We ran DFT (r2SCAN) on cubic Zr3Zn3N (space group Fd-3m, No. 227) and found that its middle principal plasma frequency normalised by the highest is 1, its fraction of incident solar radiation absorbed by a flat surface is 46 %, its luminous transmittance in daylight (200 nm film) is 0.00 %, its plasmonic quality factor −ε1/ε2 at 555 nm is 0.00, its 555 nm reflectivity is 49 % and its polarization contrast in reflectance at 555 nm is 0 points.

When hexagonal Zr5Si3N (space group P63/mcm, No. 193) is calculated with DFT (r2SCAN), the width of the photon-energy range with indefinite permittivity is 0.00 eV, the chroma C* is 1, the L* value is 75, the red–green coordinate a* is 1, the CIELAB b* is 0.0 and the plasma energy (minimum over polarisation directions) is 2.21 eV.

We ran DFT (r2SCAN) on hexagonal Ti4CdC3 (space group P63/mmc, No. 194) and found that its density ρ is 5.62 g/cm3, its formation energy ΔEcp relative to the most competing phases is 8 meV atom⁻¹, its cohesive energy per atom is 6.17 eV/atom and its density of states at the Fermi level is 0.26 per eV per atom.

We ran DFT (r2SCAN) on tetragonal MoAlSi (space group I4mm, No. 107) and found that its RMS Fermi velocity vF,rms is 3.03 10⁵ m/s, its a-axis plasma energy ħω_p is 3.66 eV, its unscreened plasma frequency along b is 3.66 eV and its plasma energy along the c direction is 2.99 eV.

We ran hybrid DFT (HSE06) on Suzuki-type Li6MgBr8 and found that its E_f is -1.67 eV/atom.

We ran hybrid DFT (HSE06) on Cu2HgIn2S5 (space group Cm) and found that its theoretical Eg is 0.75 eV.

When orthorhombic CaZn2O3 (space group Cmc21, No. 36) is calculated with DFT (r2SCAN), the density ρ is 4.55 g/cm3, the formation energy ΔEcp relative to the most competing phases is 45 meV atom⁻¹ and the cohesive energy per atom is 4.38 eV/atom.

We ran DFT (r2SCAN) on Ba3RhZn2 (space group Pnma) and found that its G-modulus is 8 GPa and its elastic modulus (E) is 20 GPa.

When cubic In4GeSe4 (space group Pa-3, No. 205) is calculated with hybrid DFT (HSE06), the theoretical Eg^dir is 1.47 eV.

When monoclinic Ag2ZnMnO4 (space group P2/c, No. 13) is calculated with r²SCAN+U, the E_f is -1.26 eV/atom.

When the (11-22) facet of hexagonal LiCo6Ge6 (space group P6/mmm, No. 191) is calculated with DFT (r2SCAN), the surface energy per unit area is 1.59 J/m².

When CaGeO3 wollastonite (space group P-1) (gap: HSE06, wavelength: 589, thickness: 500) is calculated with DFT (r2SCAN), the theoretical EP at the smallest direct gap is 0.55 eV.